First-principles data

Formula & Space group & Case & Theory & Remark & Result \\
\hline
Cr2Ta2S7 & P3 & (0001) surface & r²SCAN & on the Ta side of (0001), next to Ta & r2SCAN activation energy for CH4 dissociation from the gas phase 0.17 eV; r2SCAN E_act for CH4_ads dissociation 0.52 eV; ETS for CH4 dissociation in r2SCAN 0.17 eV; r2SCAN energy of CH4 fragments coadsorbed on neighboring sites -1.16 eV \\
GeSi4H2 & Cmcm & (1 0 0) surface & r2SCAN+D4 & - & γ_surf 0.1 J m⁻² \\
GaIn2Zn3As3Te3 & Pmm2 & (0 1 0) surface & r2SCAN+rVV10 & - & γ_surf 0.4 J m⁻² \\
In3LuO6 & Ia-3 & - & HSE & - & computed energy band gap 3.2 eV \\
TaTi3Si4 & Pm & (2 1 0) surface, slab: large & BEEF-vdW, on RPBE's structures & - & adsorption energy ΔE_H calculated with the BEEF-vdW functional -0.02 eV \\
Li3Sc2Ir3 & P4/mmm & - & r²SCAN & - & Wulff-shape surface energy Σγ_hkl A_hkl/ΣA_hkl 1.03 J m⁻²; area fraction of the dominant facet family in the Wulff shape 54 %; flatness of the equilibrium crystal habit 2.58; elongation of the Wulff polyhedron 1; particle sphericity from the Wulff construction 0.80; E_f of a 5 nm nanoparticle -0.413 eV/atom \\
Bi2CaS4 & R-3m & - & HSE & - & E_form -0.9 eV/atom \\
LaCo2Si2 & P21/c & - & r²SCAN & - & bulk modulus K 129 GPa \\
Mo3NH3 & R-3m & - & BEEF-vdW & - & calculated density 8.09 g/cc; total density of states (TDOS) at EF 0.49 per eV per atom \\
CuIrTe4 & P21/c & - & r2SCAN+rVV10 & - & shear modulus μ 49 GPa; Young's modulus E 123 GPa \\
PoTe2 & Pnnm & - & r2SCAN+rVV10 & - & E_form 0.0 eV/atom \\
MoCdSrBaO6 & R-3 & - & r2SCAN+rVV10 & - & CB to CB+1 separation ΔE at the CBM k-point 0.10 eV; minimum energy spacing between the highest and second-highest valence bands near the band edge 0.01 eV; smallest principal effective mass of holes 1.26 m_e; mh* along the heaviest direction 1.30 m_e; magnitude of the exchange splitting of the valence band edge 0.00 eV; splitting between the top two valence bands at the VBM 0.08 eV \\
La2SnO & Pnma & - & r²SCAN & - & calculated density 5.95 g/cc; E_compound − E_competing phases 62 meV per atom; E_coh per atom 5.51 eV/atom; total density of states (TDOS) at EF 0.16 per eV per atom \\
Pb3Ni & Pnma & - & r²SCAN & - & volume per atom 24 Å³ per atom \\
Cu6AgAu5 & C2/m & (221) surface & r²SCAN & - & γ_surf 1.1 J m⁻² \\
HfHg2Se2 & P-3m1 & H_i center & r2SCAN+rVV10 & with one Hg atom pushed out of its site, may include the filling of a band & binding energy of a single interstitial H atom -0.64 eV \\